## CSe$_{2}$ (carbon diselenide) (P4$_{2}$/mnm), at 1.5 GPa
rVV10 results
remark: doubtful
hole mass (harmonic mean over directions): 0.620 m_e

## C$_{18}$H$_{8}$S$_{4}$ (P2$_{1}$/c)
revTPSS results
remark: doubtful: it includes the strain energy of another functional's geometry
formation energy: 0.04 eV/atom

## CdPb$_{4}$Se$_{3}$Te$_{2}$ (Cm)
DFT-PBEsol results
volume: 29.0 Å³/atom

## ScAl$_{6}$GaAs$_{8}$ (P3m1)
DFT-PBEsol results
hole mass (harmonic mean over directions): 0.278 m_e